First-principles data

crystal, space group, system, method, remark, result
"bare TiN(111), ending in Ti", -, "recoil ejection of N from the surface, N atom 1.14 Å below the topmost atom, with 6 N-Ti bonds to the surface, recoil along the outward surface normal, 0.93 nm² cell, 0 K", r2SCAN molecular dynamics, not checked against measurements; r2SCAN probably overstates the slab's magnetism, "outward kinetic energy of escaped nitrogen (estimated, 9.892 eV recoil) 0.49 eV; outward kinetic energy of escaped nitrogen (estimated, 12.44 eV recoil) 3.14 eV"
interstitial H near SiO2 on Si-strained Si0.75Ge0.25(110), -, "d = 0.3 Å from interface 1 into Si0.75Ge0.25, q = +1: 2 Si neighbours, q = -1: 1 Si neighbours", hybrid DFT (HSE06), one site in one model; a metastable level; its rebonding leaves an atom further out short of a bond; this method missed its lab check; includes rebonding, "defect transition level above the valence band of Si0.75Ge0.25 for charge 0 → -1, without lattice relaxation after the transition 0.72 eV; structural relaxation energy after vertical charging, q = 0 to q = -1 0.49 eV; defect transition level above the valence band of Si0.75Ge0.25 for charge -1 → 0, without lattice relaxation after the transition -0.06 eV; structural relaxation energy after vertical charging, q = -1 to q = 0 0.29 eV; offset ΔQ of the potential energy minima in the configuration coordinate diagram, 0/-1 2.7 amu^½ Å"
rutile GeO2, P42/mnm, "Cd on Ge's site, net spin 2 μB at charge 0 and 1 μB at charge -1", HISS, such values missed their lab check, "E_em for electron capture at q = 0 (vertical, if radiative) 3.17 eV; vertical optical transition energy for electron ionization at q = -1 4.71 eV; vertical luminescence energy for valence-band hole capture, initial defect charge -1 0.32 eV; vertical photoionization energy for hole emission from charge state 0 1.87 eV"
transition state for the gas-phase protolysis reaction Si(NH2)3(OCH3) + NH3 → Si(NH2)4 + CH3OH, -, on the singlet potential energy surface, ωB97X-D3(BJ), -, magnitude of the imaginary vibrational frequency 944 cm⁻¹; net Hirshfeld charge on the first reactant moiety -0.18 e